DFT results

diffusion of the interstitial H along the Σ5 (310)[001] symmetric tilt grain boundary in CsCl-type RhAl by RPBE (remark: not checked against measurements) → segregation energy relative to the same defect in bulk RhAl (negative = favourable) -1.30 eV